Crystal, Space group, Theory, Remark, Highest zone-center phonon frequency [cm⁻¹]
rhombohedral Cu2IrSc4Zn, #166, PET-OMAD-S (machine-learned potential), without LO-TO splitting, 254
RbLiZnTe2, I-4m2, PET-OMAD-S (machine-learned potential), without LO-TO splitting, 337
tetragonal Bi2Rb2Sc2Te, #139, PET-OMat-S (machine-learned potential), without LO-TO splitting, 321
monoclinic CdMg4STe6Zn2, #8, PET-MAD-S 1.6 (machine-learned potential), without LO-TO splitting, 329
hexagonal Ge2SiTi6, #189, HSE06 hybrid DFT, without LO-TO splitting, 486
tetragonal GeN4Sc2Zn, #121, MACE-MPA-0+D3(BJ) (machine-learned potential), without LO-TO splitting, 655
Fe5Ni6Ge, C2/m, DFT (PBEsol), without LO-TO splitting, 296
rhombohedral Mo4Se3, #166, PET-OMAD-S (machine-learned potential), without LO-TO splitting, 292